## amorphous HfO2 with 6.7 F per nm², reaction F* + HfCl4 → Cl* + HfFCl3, 1.19 nm² cell, gas at 10 Pa
transition-state theory on optB88-vdW//r²SCAN+rVV10 results
remark: r2SCAN+rVV10 missed its lab check on sticking probabilities; includes a rearrangement of the surface; one patch of a glass that a learned potential made; the saddle may be that of another motion; the slab has a lower form
Arrhenius activation energy of the reaction from the adsorbed state (250 °C): 0.61 eV
log10 of the rate constant of the reaction from the adsorbed state in s⁻¹ (250 °C): 6.9
log10 of the forward rate per site in s⁻¹, ignoring the reverse reaction (250 °C): 4.1

## clean TiN(100), reaction MoCl5 → MoCl4* + Cl* at a full inhibitor layer of 1,2-ethanedithiol (bound by ethanedithiol → C2H5S2* + ½ H2; 3.4 per nm²), 1.78 nm² cell
rev-vdW-DF2//r²SCAN+rVV10 results
remark: not checked against measurements; other bonds change too; the inhibitors move aside, over an unknown barrier; the reference layer relaxed to a lower form
reaction energy (from the separated reactants to the adsorbed products): -2.30 eV